Within SevenNet-0 (machine-learned potential), Ag1 Cu1 F8 Ti1 [P3m1, no. 156] (remark: doubtful: the cell and its end members may not have kept one structure) is found to have an energy of mixing ΔE_mix (reference states: TiAg2F8 and TiCu2F8, both in space group P-3m1) of 6.847 meV atom⁻¹.